Computed values

r2SCAN on HSE06 geometries predicts that a defect pair of interstitial gallium and gallium-site boron in GaN (charge 0, spin 1/2, about Cs symmetry, nucleus: Ga with 4 N at 1.97 to 2.01 Å, 2.5 Å from the atom with the most spin) has a ⁶⁹Ga quadrupole coupling constant of 11.7 MHz and an atomic spin population (Voronoi partitioning) of 0.013 electrons.